DFT results

Q: What does PBE+D3(BJ) give for ordered SnS0.75Se1.25 [#8] (-1% biaxial strain in the (100) plane)?
A: The lattice constant a is 24.87 Å, the lattice constant b is 3.741 Å, the lattice constant c is 6.467 Å, the density is 5.511 g/cm³, the mean distance to the nearest neighbour is 2.638 Å and the shortest distance from Sn to its first shell of neighbours is 2.586 Å.

Task: estimate the HSE06@PBE result for ZnSnCd2O4 [#25].
Answer: computed band gap 1.4 eV

Task: estimate the optB88-vdW result for SnPbBa2O6 [#123] (remark: doubtful: it includes the strain energy of another functional's geometry).
Answer: energy of formation -2.2 eV/atom

Task: estimate the HSE06 hybrid DFT result for TiBaO3 [#38] (+1.2% biaxial strain in the (100) plane).
Answer: computed band gap 4.0 eV
Experiment gives unstrained TiBaO3 (perovskite, P4mm) a band gap of 3.3 eV (approximate).

Q: What does DFT (PBEsol) give for Ta2O5 [Pbam] (+1.12% shear strain between [010] and [100])?
A: The mean distance to the nearest neighbour is 1.864 Å, the shortest distance from O to its first shell of neighbours is 1.819 Å and the longest distance from O to its first shell of neighbours is 2.043 Å.

Q: What does DFT (PBE) give for Cu2O [#224] (+1.5% uniaxial strain along [001]) (remark: without LO-TO splitting)?
A: The top optical phonon is 623 cm-1.
Measurements on unstrained Cu2O (Pn-3m) find a highest zone-centre phonon of 637 cm⁻¹ (Γ4- (Γ15-) mode).

Task: estimate the DFT (PBE) result for TiO2 [P42/nmc] (at 10 GPa).
Answer: enthalpy relative to the P21/c structure 85.39 meV/atom

Task: estimate the DFT (PBEsol) result for ordered Zr0.5Ti0.5CoSi2 [#6] (+3% biaxial strain in the (100) plane).
Answer: longest distance from Co to its first shell of neighbours 2.559 Å and strain normal to the (100) plane -2.300 %